r2SCAN+SOC predicts that lanthanum incorporated on the scandium sublattice (La<sub>Sc</sub>) in hexagonal ScNbC<sub>2</sub> (space group P6<sub>3</sub>/mmc, no. 194) (on 1 of 8 sublattice sites) (remark: doubtful: it includes the strain energy of another functional's geometry) has a ΔE<sub>sub</sub> of 3.30 eV. r2SCAN meta-GGA predicts that titanium incorporated on the niobium sublattice (Ti<sub>Nb</sub>) (7-fold site) in tetragonal Nb<sub>5</sub>Se<sub>4</sub> (space group I4/m, no. 87) (on 1 of 15 sublattice sites) has a ΔE<sub>sub</sub> of -0.96 eV. DFT (PBEsol) predicts that P substituting for Se in MgZn5S5Se (space group P3m1) (1 in 4) has a ΔE<sub>sub</sub> of 1.73 eV. r2SCAN meta-GGA gives nickel incorporated on the palladium sublattice (Ni<sub>Pd</sub>) in tetragonal Y<sub>3</sub>PdAg<sub>2</sub> (space group P4/mmm, no. 123) (on 1 of 4 sublattice sites) a ΔE<sub>sub</sub> of 1.21 eV. MS-PBEl gives boron incorporated on the nitrogen sublattice (B<sub>N</sub>) in cubic Ni<sub>3</sub>ZnN (space group Pm-3m, no. 221) (on 1 of 8 sublattice sites) (remark: doubtful: it includes the strain energy of another functional's geometry) a ΔE<sub>sub</sub> of -0.05 eV. DFT (PBEsol) predicts that Sn substituting for Ga in RuPdGaAl (space group F-43m) (1 in 8) has a ΔE<sub>sub</sub> of 1.17 eV. PET-OMAD-S (machine-learned potential) predicts that zinc incorporated on the bismuth sublattice (Zn<sub>Bi</sub>) in tetragonal Y<sub>2</sub>BiO<sub>2</sub> (space group I4/mmm, no. 139) (on 1 of 5 sublattice sites) has a ΔE<sub>sub</sub> of 1.44 eV. r2SCAN meta-GGA predicts that phosphorus incorporated on the arsenic sublattice (P<sub>As</sub>) in monoclinic Ga<sub>4</sub>N<sub>3</sub>As (space group Pm, no. 6) (on 1 of 4 sublattice sites) has a ΔE<sub>sub</sub> of -0.74 eV. SCAN+rVV10 predicts that sulfur incorporated on the selenium sublattice (S<sub>Se</sub>) (site 2 of 4) in triclinic GaPSe<sub>4</sub> (space group P-1, no. 2) (on 1 of 24 sublattice sites) (remark: doubtful: it includes the strain energy of another functional's geometry) has a ΔE<sub>sub</sub> of -0.36 eV. DFT (PBEsol) predicts that bismuth incorporated on the selenium sublattice (Bi<sub>Se</sub>) (site 3 of 3) in monoclinic barium triselenide (space group Pc, no. 7) (on 1 of 24 sublattice sites) has a ΔE<sub>sub</sub> of 0.79 eV. DFT (PBEsol) gives Ba substituting for K in KCdCO3F (space group P-6c2) (1 in 6) a ΔE<sub>sub</sub> of -1.06 eV. r2SCAN meta-GGA gives selenium incorporated on the antimony sublattice (Se<sub>Sb</sub>) (site 4 of 4) in rhombohedral In<sub>5</sub>Al<sub>3</sub>As<sub>4</sub>Sb<sub>4</sub> (space group R3m, no. 160) (on 1 of 12 sublattice sites) (remark: doubtful) a ΔE<sub>sub</sub> of -0.05 eV.